First-principles data

## Nb2WSeS5 (space group Cm)
PET-MAD-S 1.6 (machine-learned potential) results
remark: doubtful: it includes the strain energy of another functional's geometry
mixing energy relative to Nb2WSe6 and Nb2WS6 in the C2/m structure: 2.065 meV per atom